## Zn2Ga3Al6 (R-3m, no. 166)
PBEsol results
D(E) averaged from about 0.4 eV below to about 0.4 eV above EF: 0.340 states/eV per atom

## TaMo3S6Se2 (P-6m2), As substituting for S (site 3 of 3), 1 in 18
rVV10 results
D(E) averaged from about 0.4 eV below to about 0.4 eV above EF: 0.340 states/eV per atom

## TlAsTe2 (R3m, no. 160), neutral Te vacancy defect (site 2 of 2), 28-atom host supercell
HSE06 results
computed largest spacing between adjacent energy levels near the Fermi level: 0.906 eV
computed occupied-unoccupied gap: 0.000 eV
experiment: undoped TlAsTe2 (amorphous): optical gap = 0.62 eV (300 K)

## Pt2Cu3Zn3 (Pmmm, no. 47), neutral Cu-on-Pt antisite, 32-atom supercell, referenced to the pure elements
HSE06 results
remark: doubtful: it includes the strain energy of another functional's geometry
energy of formation: 1.41 eV

## scandium monotelluride (P6_3/mmc, no. 194), Se-on-Te substitution (site 2 of 2), 1 out of 16
r2SCAN results
D(E) averaged from about 0.4 eV below to about 0.4 eV above EF: 0.670 states/eV per atom

## dicalcium aluminate (Ima2, no. 46), Zr-on-Ca substitution, 1 out of 8
MACE-MPA-0+D3(BJ) (machine-learned potential) results
ΔE_sub: 2.55 eV

## Zr3Mn3Ge2Si (P-62m, no. 189), (10-10) surface plane, 11.3 Å thin film
HSE06 results
remark: doubtful
workfunction: 3.49 eV

## BiAlO3 (Pcca), (001) surface, 14.7 Å film
PBEsol results
E_vac − E_VBM: 5.90 eV

## Ta2CN (P-6m2, no. 187), S-on-C substitution, 1 out of 8
r²SCAN+D3(BJ)-ATM results
D(E) averaged from about 0.4 eV below to about 0.4 eV above EF: 0.426 states/eV per atom

## Zn3Cd5S8 (Pm, no. 6)
SCAN+rVV10 results
remark: doubtful: it includes the strain energy of another functional's geometry
formation energy: -0.84 eV per atom

## Pu2Pt2In (P4/mbm, no. 127), Sn-on-In substitution, 1 out of 6
PBEsol results
remark: not the ground state
D(E) averaged from about 0.4 eV below to about 0.4 eV above EF: 2.709 states/eV per atom
spin polarization around the Fermi energy: 79.43 %
net μ_spin per cell: 61.85 μ_B
largest local spin magnetic moment μ_spin: 4.706 μ_B

## Zr2S3 (P-31c), Ta substituting for Zr (site 2 of 3), 1 in 16
PBEsol results
ΔE_sub: 1.76 eV

## CeRuAsO (P4/nmm, no. 129), (100) surface plane, 4.1 Å thin film
PBEsol results
total magnetic moment per atom: 0.08 μB per atom

## Hf2ZrC3 (P-3m1, no. 164), Nb-on-Zr substitution, dopant: Nb, 25%
r2SCAN results
a: 3.283 Å
lattice constant c: 16.09 Å
average nearest-neighbor distance at the 6-coordinate dopant site: 2.277 Å
atomic volume change ΔΩ/Ω0: -1.309 %

## Ca2WO5 (C2), (001) surface, 21.5 Å film
HSE06 results
average nearest-neighbor distance ⟨dNN⟩: 1.951 Å
separation of the film's two opposite outermost atomic planes: 19.40 Å
smallest interatomic separation: 1.776 Å

## Hf8InGaAl2N4 (Imm2)
r2SCAN results
formation energy: -1.22 eV per atom